Calculated properties

compound & symmetry & system & functional & result & observed \\
\hline
NbWO$_5$ & I4mm, #107 & - & MACE-MPA-0 (machine-learned potential) & mean atomic volume 19 Å3/atom & - \\
wurtzite CdSe & P63mc & - & PET-MAD-S 1.6+D3(BJ) (machine-learned potential) & heat of formation -0.7 eV atom⁻¹ & formation enthalpy = -147.7 kJ/mol (α, 298.15 K, second-law evaluation, Knudsen effusion vapour pressure) \\
ordered Hf$_{0.25}$Zr$_{0.75}$O$_2$ & P$\bar{4}$m2, #115 & ε$_{biax}$ = +0.75% in the (001) plane & HSE06@PBE & calculated minimum direct band gap 6.079 eV & - \\
GaAl$_2$N$_3$ & C222, #21 & at p = 5 GPa & r²SCAN & unit-cell parameter a 4.382 Å; cell length b 13.14 Å; lattice parameter c 4.374 Å; D$_{calc}$ 4.370 g cm⁻³; average distance from each atom to its closest neighbor 1.885 Å; distance from gallium to the closest atom in its first coordination shell 1.935 Å & - \\
KScCuO$_3$ & Imm2, #44 & - & SevenNet-0 (machine-learned potential) & mean atomic volume 13 Å3/atom & - \\
ordered Ge$_{0.75}$Si$_{0.25}$O$_2$ & Cc, #9 & - & HSE03 & calculated electronic band gap 3.5 eV & - \\
Ta$_3$Zn & Pmm2, #25 & using the Hf$_3$Zn cell parameters & PBEsol & electronic density of states near the Fermi level (within about 0.2 eV) 0.856 states/eV per atom; Fermi-surface average of v$_F$ 3.037 10⁵ m/s & - \\
La$_2$LuScO$_6$ & P$\bar{6}$m2, #187 & - & PBEsol & bulk elastic modulus 144 GPa & - \\
Cu$_4$HfS$_4$ & I$\bar{4}$2m, #121 & - & PBE & hole effective mass (harmonic mean over directions) 1.245 m_e & - \\
ReMo$_2$NbS$_8$ & P$\bar{6}$m2, hexagonal & - & vdW-DF-cx & mean atomic volume 18 Å3/atom & - \\
Cu$_2$CdSnO$_4$ & I4mm, #107 & - & r²SCAN & heat of formation -0.9 eV atom⁻¹ & - \\
CoNi$_3$Si$_8$ & Pmmm, #47 & ε$_{biax}$ = -0.75% in the (001) plane & PBEsol & electronic density of states near the Fermi level (within about 0.4 eV) 0.191 states/eV per atom; elastic strain energy 1.552 meV atom⁻¹; half-trace of the in-plane stress tensor (compression negative) -2.555 GPa & - \\